Q: What does DFT-r2SCAN give for Cu (space group Fm-3m, no. 225) (shear plane (111), shear direction [11-2], constant isotropic confining pressure 4 GPa, all other stresses relaxed, stress and strain zeroed after pressurization)?
A: The relative volume change at 1.4% shear strain is 0.0 %, the relative volume change at 3.5% shear strain is 0.0 %, the relative volume change at 7% shear strain is 0.1 %, the relative volume change at 10.5% shear strain is 0.2 %, the relative volume change at 12.2% shear strain is 0.2 % and the relative volume change at 14% shear strain is 0.3 %.